Computed values

compound; symmetry; method; remark; enthalpy of formation [eV atom⁻¹]
LuSc3O6; R3; HSE06; doubtful: it includes the strain energy of another functional's geometry; -3.7